Simulation summary

Calculations on S1 Se2 Sn6 Te3 [C2] with DFT-PBEsol yield a formation energy per atom of -0.35 eV atom⁻¹.

With hybrid DFT (HSE06), we obtain for ordered Cs0.25K0.5Li0.25Cl [Cmmm] (remark: doubtful: the cell and its end members may not have kept one structure) a CsK3Cl4–CsLi3Cl4 mixing energy (Cmmm endmembers as reference) of -1.476 meV/atom.

With DFT-PBEsol, we obtain for Ag4 Se3 [I4_1/amd] a volume of 27.0 Å³/atom.

Calculations on ordered In0.8Al0.2As [R3m] with DFT-PBEsol yield a volume of 27.1 Å³/atom.